* tetragonal Co4CuGa5 [P4/mmm, #123], (110) surface plane, 4.0 Å film: r2SCAN meta-GGA E_surf 1.3 J/m^2
* trigonal NaLiZnTe2 [P3m1, #156], (11-20) surface plane, 11.0 Å film: HSE06 hybrid DFT ionization potential (IP) 5.4 eV
* SiSSe [P-1], As substituting for S, 1 in 12: DD-r2SCANH (remark: doubtful) calculated maximum gap around the Fermi energy 2.510 eV
* cubic In2Ge [Fm-3m, #225], (110) surface plane, 11.9 Å film: DFT (PBEsol) mean density of states in a window of roughly ±0.2 eV centred on E_F 0.575 states/eV per atom